formula  space group  method  computed VBM–CBM gap [eV]
EuGe15SiTe31  P1  r2SCAN+rVV10  0.11